Calculated properties

Compound & Case & Method & Remark & Segregation energy from the same sort of site in bulk RuAl (negative if bound) (most stable site) [eV] \\
\hline
Ni substituting for Ru at the Σ3 (112)[1-10] symmetric tilt grain boundary in CsCl-type RuAl & 1.15 solute atoms per nm² & RPBE & not checked against measurements; the solute's site lies off the boundary plane & -0.01 \\